Computed values

| Formula | System | Theory | Remark | Result |
|---|---|---|---|---|
| amorphous Si36N22C28H54 (SiCN:H, [H] = 39 at.%) | reaction Si-N + H2S → Si-SH + H-N of one molecule with one Si-N bond, at one 1.81 Å bond picked as typical, with the attacked Si bonded to 1 H, 1 N and 2 C, and the leaving N to 3 Si at angles of 109° and 123° to the bond, with the molecule beside it, before it reacts | r²SCAN+rVV10 | the glass is a bond-switching model | Bader charge of the attacked Si 2.76 e; Bader charge of the leaving N -2.30 e; Bader charge of the molecule's S 0.03 e; Bader charge of the transferred H -0.01 e |
| methylated silica glass (SiCOH) with three Si atoms for every two methyl groups (simulation cell Si27C18O45H54) | reaction Si-O + H2O → Si-OH + H-O of one molecule with one Si-O bond, unreacted molecule beside one Si–O bond (1.61 Å, chosen for a low saddle-point energy), Si under attack 4-fold coordinated by O, leaving O 2-fold by Si at 133° to the bond | r²SCAN+rVV10 | the glass is a bond-switching model | Bader charge of the attacked Si 3.27 e; Bader charge of the leaving O -1.63 e; Bader charge of the molecule's O -1.27 e; Bader charge of the transferred H 0.63 e |
| hydrogenated amorphous silicon carbide (a-SiC:H, 42 at.% H, Si40C44H60 cell) | reaction Si-C + HF → Si-F + H-C of one molecule with one Si-C bond, at one 1.92 Å bond picked as typical, with the attacked Si bonded to 4 C, and the leaving C to 2 H and 2 Si at angles of 103°, 109° and 120° to the bond, in the product | r²SCAN+rVV10 | the glass is a bond-switching model | Bader charge of the attacked Si 2.85 e; Bader charge of the leaving C -0.62 e; Bader charge of the molecule's F -0.88 e; Bader charge of the transferred H -0.02 e |
| amorphous-phase SiO2 | reaction Si-O + H2O → Si-OH + H-O of one molecule with one Si-O bond, unreacted molecule beside one Si–O bond (1.63 Å, chosen for a low saddle-point energy), Si under attack 4-fold coordinated by O, leaving O 2-fold by Si at 117° to the bond | r²SCAN+rVV10 | a learned potential made the glass | Bader charge of the attacked Si 3.25 e; Bader charge of the leaving O -1.62 e; Bader charge of the molecule's O -1.24 e; Bader charge of the transferred H 0.62 e |
| amorphous SiOCN with 11% H (modelled as Si40O40N18C10H14) | reaction Si-C + H2O → Si-OH + H-C of one molecule with one Si-C bond, at one 1.88 Å bond picked as typical, with the attacked Si bonded to 2 O, 1 N and 1 C, and the leaving C to 4 Si at angles of 105°, 111° and 122° to the bond, in the product | r²SCAN+rVV10 | the glass is a bond-switching model; other bonds change too | Bader charge of the attacked Si 3.20 e; Bader charge of the leaving C -2.12 e; Bader charge of the molecule's O -1.47 e; Bader charge of the transferred H 0.05 e |
| organosilica glass (SiCOH) with equimolar CH3 and Si (model composition Si22C22O33H66) | reaction Si-O + H2 → Si-H + H-O of one molecule with one Si-O bond, at one 1.63 Å bond picked as typical, with the attacked Si bonded to 3 O and 1 C, and the leaving O to 2 Si at an angle of 133° to the bond, before the molecule comes | r²SCAN+rVV10 | the glass is a bond-switching model | Bader charge of the attacked Si 3.15 e; Bader charge of the leaving O -1.64 e |
| a-SiO2 (1 OH per 6 Si, Si36O75H6 supercell) | reaction Si-O + H2 → Si-H + H-O of one molecule with one Si-O bond, pre-reaction complex at a representative 1.61 Å Si–O bond, attacked Si coordinated by 4 O, leaving O by 2 Si at 157° to that bond | r²SCAN+rVV10 | the glass is a bond-switching model | Bader charge of the attacked Si 3.28 e; Bader charge of the leaving O -1.64 e; Bader charge of the molecule's attacking H -0.04 e; Bader charge of the transferred H 0.05 e |